DFT results

* Li₂CeN₂ (P3̄m1, no. 164): r2SCAN meta-GGA vibrational free energy (50 K) 62 meV/atom, vibrational free energy (100 K) 61 meV/atom, vibrational free energy (200 K) 53 meV/atom, vibrational free energy (298 K) 37 meV/atom, vibrational free energy (600 K) -48 meV/atom, vibrational free energy (1000 K) -218 meV/atom
* Mn(AsF₆)₂ (P1̄, no. 2): r²SCAN+U+rVV10 vibrational free energy (50 K) 63 meV/atom, vibrational free energy (100 K) 61 meV/atom, vibrational free energy (200 K) 49 meV/atom, vibrational free energy (298 K) 29 meV/atom, vibrational free energy (600 K) -67 meV/atom, vibrational free energy (1000 K) -249 meV/atom
* GdScSi (I4/mmm, no. 139): r2SCAN meta-GGA vibrational free energy (50 K) 31 meV/atom, vibrational free energy (100 K) 28 meV/atom, vibrational free energy (200 K) 9 meV/atom, vibrational free energy (298 K) -20 meV/atom, vibrational free energy (600 K) -153 meV/atom, vibrational free energy (1000 K) -389 meV/atom
* alpha-PbO2-type SnO2 (Pbcn): r2SCAN meta-GGA vibrational free energy (50 K) 72 meV/atom, vibrational free energy (100 K) 71 meV/atom, vibrational free energy (200 K) 63 meV/atom, vibrational free energy (298 K) 49 meV/atom, vibrational free energy (600 K) -30 meV/atom, vibrational free energy (1000 K) -189 meV/atom
* MnInHfS3 (Cmcm): r2SCAN meta-GGA vibrational free energy (50 K) 31 meV/atom, vibrational free energy (100 K) 26 meV/atom, vibrational free energy (200 K) 4 meV/atom, vibrational free energy (298 K) -28 meV/atom, vibrational free energy (600 K) -170 meV/atom, vibrational free energy (1000 K) -417 meV/atom
* BaCa₂Ti₂H₁₄ (I4/mmm, no. 139): r2SCAN meta-GGA vibrational free energy (50 K) 151 meV/atom, vibrational free energy (100 K) 150 meV/atom, vibrational free energy (200 K) 146 meV/atom, vibrational free energy (298 K) 137 meV/atom, vibrational free energy (600 K) 92 meV/atom, vibrational free energy (1000 K) -10 meV/atom
* NbP (I4₁md, no. 109): r2SCAN meta-GGA vibrational free energy (50 K) 51 meV/atom, vibrational free energy (100 K) 50 meV/atom, vibrational free energy (200 K) 40 meV/atom, vibrational free energy (298 K) 22 meV/atom, vibrational free energy (600 K) -73 meV/atom, vibrational free energy (1000 K) -256 meV/atom
* SrZrSi₃O₉ (P6̄c2, no. 188): r2SCAN meta-GGA vibrational free energy (50 K) 88 meV/atom, vibrational free energy (100 K) 87 meV/atom, vibrational free energy (200 K) 79 meV/atom, vibrational free energy (298 K) 65 meV/atom, vibrational free energy (600 K) -10 meV/atom, vibrational free energy (1000 K) -161 meV/atom
* Mg₂ZnN₂ (I4/mmm, no. 139): r2SCAN meta-GGA vibrational free energy (50 K) 65 meV/atom, vibrational free energy (100 K) 64 meV/atom, vibrational free energy (200 K) 56 meV/atom, vibrational free energy (298 K) 40 meV/atom, vibrational free energy (600 K) -44 meV/atom, vibrational free energy (1000 K) -211 meV/atom
* CdGeN₂ (I4̄2d, no. 122): r2SCAN meta-GGA vibrational free energy (50 K) 71 meV/atom, vibrational free energy (100 K) 69 meV/atom, vibrational free energy (200 K) 59 meV/atom, vibrational free energy (298 K) 41 meV/atom, vibrational free energy (600 K) -46 meV/atom, vibrational free energy (1000 K) -217 meV/atom
* Ti₂B₃ (Cmcm, no. 63): r2SCAN meta-GGA vibrational free energy (50 K) 94 meV/atom, vibrational free energy (100 K) 93 meV/atom, vibrational free energy (200 K) 90 meV/atom, vibrational free energy (298 K) 82 meV/atom, vibrational free energy (600 K) 26 meV/atom, vibrational free energy (1000 K) -100 meV/atom
* Ca₃Ni₂O₇ (Cmc2₁, no. 36): r²SCAN+U vibrational free energy (50 K) 61 meV/atom, vibrational free energy (100 K) 59 meV/atom, vibrational free energy (200 K) 51 meV/atom, vibrational free energy (298 K) 35 meV/atom, vibrational free energy (600 K) -52 meV/atom, vibrational free energy (1000 K) -223 meV/atom